{"formula": "the gas-phase ion-pair formation e⁻ + CrO2Cl(NH2) → CrO2(NH2)⁺ + Cl⁻ + e⁻", "xc": "PBE0-D3(BJ)//ωB97X-D3(BJ)", "remark": "not checked against measurements", "thermochemical onset at 0 K [eV]": 9.20}
{"formula": "reaction Co(CH2CHCH2)(CO)3(g) + 6 SiH2Cl2(g) → CoSi2(s) + 4 SiHCl3(g) + CH3CHCH2(g) + 3 CO(g) + 7/2 H2(g)", "xc": "r2SCAN+rVV10//rev-vdW-DF2", "remark": "this method missed its lab check, putting depositions too far uphill", "reaction energy (electronic) [eV]": 0.16, "ΔG_rxn (200 °C, each gas at 1 bar) [eV]": -2.55, "ΔG_rxn (300 °C, each gas at 1 bar) [eV]": -3.06, "ΔG_rxn (400 °C, each gas at 1 bar) [eV]": -3.57}